Calculated properties

Crystal, Symmetry, Case, Functional, Remark, Result
amorphous In-Ga mixed oxide with a molar In-to-Ga ratio of 3:1, -, H on metal at interstitial H (charge -1), HSE06 on r2SCAN geometries, "such values missed their lab check, which had only other elements; a learned potential made the glass; some sites aren't minima in HSE06; some sites include a lasting rearrangement of the glass; most sites probably have a lower form", "absolute ²H quadrupole coupling constant C_Q, averaged over 16 sites 0.066 MHz; minimum magnitude of the ²H quadrupolar coupling constant C_Q over 16 sites 0.034 MHz; largest ²H NMR quadrupolar coupling magnitude C_Q in a set of 16 sites 0.114 MHz; standard deviation (1σ) of the magnitude of the ²H quadrupolar coupling constant C_Q over 16 sites 0.020 MHz"
amorphous Al2O3 with 7.2 OH per nm², -, "reaction OH* + MeSH → SMe* + H2O (MeSH = methanethiol), 1.11 nm² cell, gas at 10 Pa", transition-state theory on rev-vdW-DF2//r2SCAN+rVV10, this method missed its lab check on sticking probabilities; no saddle was found; one patch of a glass that a learned potential made; the product isn't quite the equation's; the slab has a lower form, "base-10 logarithm of the per-site net rate in s⁻¹ at 150 °C, assuming no competing reactions -6.7; base-10 logarithm of the per-site net rate in s⁻¹ at 250 °C, assuming no competing reactions -5.3; base-10 logarithm of the per-site net rate in s⁻¹ at 350 °C, assuming no competing reactions -4.2; base-10 logarithm of the per-site net rate in s⁻¹ at 450 °C, assuming no competing reactions -3.5"
the gas-phase dissociative electron attachment e⁻ + NbF4 → NbF3⁻ + F, -, -, B2GP-PLYP-D3(BJ)//ωB97X-D3(BJ), not checked against measurements; a ground state's spin is unsure, thermodynamic threshold energy at 0 K 4.64 eV
bare ruthenium(0001), -, "reaction Hf(NO3)4 → HfN4O12* (with its ring open) at a full inhibitor layer of acetic acid (bound by AcOH → C2H3O2* + ½ H2; 7.6 per nm²), less one molecule per cell,, 1.57 nm² cell, gas at 10 Pa", transition-state theory on r2SCAN+rVV10, "not checked against measurements; from a constrained structure, not a true saddle; the adsorbed precursor is ionized, so this holds only at about one per cell; the top may be a constrained point on the way into the layer; with estimated vibrations", "Ea(from adsorbed state, 250 °C) in the Arrhenius rate law 0.32 eV; log10(ν / s⁻¹) of the reaction out of the adsorbed state at 250 °C 12.3; log10 k_fwd (k_fwd in s⁻¹, adsorbed reactant) at 250 °C 9.2"
uncoated Cu2O(111) substrate, -, "ordered monolayer of the sulfonic acid C12H26O3S (R-SO3H → RSO3* + H*, R = dodecyl, H* on a surface anion), 3.23 molecules per nm², 1 per cell", rev-vdW-DF2, this kind of calculation missed its lab check; such tilts were far too large; a non-stoichiometric surface may be more stable; includes a rearrangement of the surface, off-normal tilt of the molecular chains 52 degrees
cubic Y2O3, Ia-3, "Si on Y's site, in its lowest form at each charge", DFT-HSE06, the supercell may bias an open shell's anisotropy; not checked against measurements, "formation enthalpy change ΔHf of the defect (q = +2, EF = E_VBM) at -1.5% hydrostatic volumetric strain -136 meV; formation enthalpy change ΔHf of the defect (q = +2, EF = E_VBM) at +1.5% hydrostatic volumetric strain 118 meV; change in defect formation energy at -2% biaxial strain in the (001) plane, most favorable orientation, charge state +2, Fermi level at the VBM -252 meV; change in defect formation energy at +2% biaxial strain in the (001) plane, most favorable orientation, charge state +2, Fermi level at the VBM 155 meV; strain-induced shift in formation energy for the lowest-energy defect orientation, uniaxial stress along [110], -1% strain, q = +2, EF = E_VBM -72 meV; strain-induced shift in formation energy for the lowest-energy defect orientation, uniaxial stress along [110], +1% strain, q = +2, EF = E_VBM 25 meV"
polar orthorhombic ZrO2 (space group Pca2₁), -, "(001) film at +1% biaxial strain, uniform polarization reversal with the polar and spacer layers swapping roles", RPA@r2SCAN on r2SCAN+rVV10 geometries, not checked against measurements, polarization reversal barrier 48.3 meV per formula unit
"monoclinic (P21/c) Hf0.5Zr0.5O2 with Gd on 12.5% of the cation sites, Ge on 6.25% of the cation sites and compensating vacancies on 3.12% of the O sites", -, "stress-free, one quasi-random Hf13Zr13Gd4Ge2O62 cell", DFT (LDA), "the cell is held, and may deform if free", mean static k value at fixed strain 18.0; smallest principal component of the clamped static dielectric tensor 15.3; intermediate principal value of the clamped static dielectric tensor 18.7; largest eigenvalue of the static dielectric tensor at fixed strain 19.9
NiSi, Pnma, He trapped at a vacancy of Si, r2SCAN+rVV10 on rescaled r2SCAN geometries, not checked against measurements, log10 of the vacancy concentration per host atom required to trap 50% of the He at 100 °C -35.3; log10 of the vacancy concentration per host atom required to trap 50% of the He at 400 °C -20.0; log10 of the vacancy concentration per host atom required to trap 50% of the He at 800 °C -12.9
amorphous HfO2 slab with an areal density of 6.7 OH per nm², -, "etch step HBr(g) → Br (held as an anion, near the surface but with no covalent bond to it) + H (on 1 O) (HBr splitting its H-Br bond, starting over Hf and O), 1.19 nm² cell", r2SCAN+rVV10, one patch of a glass that a learned potential made, "ZPE correction to the adsorption energy before reaction 0.04 eV; ΔE_ZPE for the reaction, from isolated reactants to product 0.14 eV"
a-InGaZnO (In:Ga:Zn = 1:1:4), -, "O atom (bonded to 2 In and 2 Zn at 1.95 to 2.31 Å), defect-free, quenched sample 1", DFT-r2SCAN, such values missed their lab check; a learned potential made the glass, electric quadrupole coupling constant C_Q of the O-17 nucleus 2.61 MHz; asymmetry parameter of the nuclear quadrupole interaction 0.89
H-passivated Si(100)-2×1 surface made up of H–Si–Si–H dimers, -, "band of the antisymmetric C-H stretch of CH3 bonded to C (2 modes per cell) at the reacting site after the step Si-H* + Hf(NEtMe)4 → Si-NEtMe* + HfH(NEtMe)3, 1.2 nm² cell", DFT-PBEsol, the product may have lower forms, intensity-weighted average harmonic wavenumber 3031 1/cm
intermediate of the gas-phase ligand exchange Sc(N(CH3)2)3 + AlH3 → ScH(N(CH3)2)2 + AlH2(N(CH3)2), -, "singlet, with both the old and the new bonds", PBE0-D3(BJ)//ωB97X-D3(BJ), not checked against measurements, ΔH(298 K) relative to separated reactants -218.9 kJ mol⁻¹
rutile TiO2, -, "(001) film at -1% biaxial strain, space group P42/mnm, the ideal rutile cell's axes a ≤ b, single domain at 0 K and fixed strain", DFT-PBEsol, the same calculation in r2SCAN+rVV10 missed its lab check; undoped rutile TiO2 comes out much too soft, effective dielectric constant perpendicular to the film plane over a ±1 MV/cm field range 356; electric-field-induced polarisation normal to the film plane at 1 MV/cm 31.39 μC/cm²; electrostatic energy density stored at 1 MV/cm along the film normal 11.77 J/cm³
the reaction Ni(acac)2(g) + 3 H2(g) + 2 SiH4(g) → NiSi2(s) + 5 C2H4(g) + 4 H2O(g), -, acac: acetylacetonate, RPBE//rev-vdW-DF2, "this method missed its lab check, putting depositions too far uphill", ΔE_elec of reaction -1.68 eV; ΔG at 200 °C with each gas at 1 bar -3.63 eV; ΔG at 300 °C with each gas at 1 bar -4.18 eV; ΔG at 400 °C with each gas at 1 bar -4.72 eV
CH2CHCHC* → CHCHCHC* + H* on the Si-terminated NbSi2(10-12) surface, -, -, r2SCAN+rVV10//rev-vdW-DF2, the same calculation in rev-vdW-DF2 missed its lab check, activation energy from the adsorbed reactant 0.79 eV